First-principles data

We ran r²SCAN shifted to the HSE06 gap + spin-orbit coupling on Pb2In3PaTe6 (C2/m) and found that its index of refraction for b-polarized light (589 nm) is 4.68, its RI at 589 nm (vibration direction 40° from a) is 4.70 and its refractive index at 589 nm at 21° to the c axis is 4.88.
When Nb4Co5Sb5 (I-4) is calculated with r²SCAN shifted to the HSE06 gap, the ordinary refractive index at 589 nm is 6.02 and the refractive index n in the crystallographic c direction at λ = 589 nm is 5.93.
We ran r²SCAN shifted to the HSE06 gap on Ba2Zn3As2O2 (I4/mmm) and found that its ordinary refractive index at 589 nm is 3.09 and its refractive index n in the crystallographic c direction at λ = 589 nm is 3.31.
When BaCoBr4 (I41/amd) is calculated with r²SCAN+U+rVV10 shifted to the HSE06 gap, the ordinary refractive index at 589 nm is 1.77 and the refractive index n in the crystallographic c direction at λ = 589 nm is 1.82.
We ran r²SCAN+rVV10 shifted to the HSE06 gap on TmAgP2Se6 (P-31c) and found that its ordinary refractive index at 589 nm is 3.03 and its refractive index n in the crystallographic c direction at λ = 589 nm is 2.65.
When Na2Y2HfSe6 (C2/m) is calculated with r²SCAN+rVV10 shifted to the HSE06 gap, the n(589 nm, E ⊥ ab) is 2.49, the refractive index n along [100] at λ = 589 nm is 2.77 and the index of refraction for b-polarized light (589 nm) is 2.79.
When C4H12CuN10O2 (P21/c) is calculated with r²SCAN+rVV10 shifted to the HSE06 gap, the index of refraction for b-polarized light (589 nm) is 1.60, the RI at 589 nm (vibration direction 29° from a) is 1.63 and the refractive index at 589 nm at 47° to the c axis is 1.72.
We ran r²SCAN shifted to the HSE06 gap on Sr2LuSbO6 (C2/m) and found that its index of refraction for b-polarized light (589 nm) is 1.91, its RI at 589 nm (almost normal to the bc plane) is 1.91 and its refractive index at 589 nm at 4° to the c axis is 1.93.
When Nd2Cu2O2SeS (P4mm) is calculated with r²SCAN shifted to the HSE06 gap, the ordinary refractive index at 589 nm is 2.75 and the refractive index n in the crystallographic c direction at λ = 589 nm is 2.59.
When AgGa4Te7 (Pmn2_1) is calculated with r²SCAN+rVV10 shifted to the HSE06 gap, the refractive index n along [100] at λ = 589 nm is 2.59, the index of refraction for b-polarized light (589 nm) is 3.38 and the refractive index n in the crystallographic c direction at λ = 589 nm is 3.47.
When TlY3O6 (R-3) is calculated with r²SCAN shifted to the HSE06 gap, the ordinary refractive index at 589 nm is 2.04 and the refractive index n in the crystallographic c direction at λ = 589 nm is 2.02.
We ran r²SCAN shifted to the HSE06 gap on AuNp(PO4)2 (P-1) and found that its RI at 589 nm (vibration direction 46° from a) is 1.79, its refractive index at 589 nm at 29° to the c axis is 1.95 and its RI at 589 nm (vibration direction 28° from b) is 2.44.
We ran r²SCAN+rVV10 shifted to the HSE06 gap on CuIn2Se3I (Cm) and found that its index of refraction for b-polarized light (589 nm) is 2.91, its refractive index n at 589 nm for polarisation normal to (100) is 2.93 and its refractive index n in the crystallographic c direction at λ = 589 nm is 3.11.
When C3HF6KO4S2 (C2/c) is calculated with r²SCAN+rVV10 shifted to the HSE06 gap, the RI at 589 nm (almost normal to the bc plane) is 1.52, the index of refraction for b-polarized light (589 nm) is 1.58 and the refractive index at 589 nm at 3° to the c axis is 1.64.
We ran r²SCAN+rVV10 shifted to the HSE06 gap on RbAuS (Cmcm) and found that its refractive index n along [100] at λ = 589 nm is 2.01, its index of refraction for b-polarized light (589 nm) is 2.30 and its refractive index n in the crystallographic c direction at λ = 589 nm is 2.46.
We ran r²SCAN+rVV10 shifted to the HSE06 gap on Ba4GeP4 (P42/nmc) and found that its ordinary refractive index at 589 nm is 3.21 and its refractive index n in the crystallographic c direction at λ = 589 nm is 3.36.